Calculated properties

Calculations on Au on Hf's site in HfSiO4 (space group I41/amd) with HSE06 yield a photoluminescence linewidth at 300 K for recombination of a conduction-band electron with the defect in charge state -1 of 0.81 eV. With DD-RSH-CAM, we obtain for the point defect W(Ge) in triclinic ordered GeSe₀.₂₅S₀.₇₅ (space group P1̄, #2) (an ordered alloy, on the 2i site with 3 S neighbours at a mean 2.44 Å) an emission linewidth at 300 K for hole capture by the 0 charge state of 0.31 eV.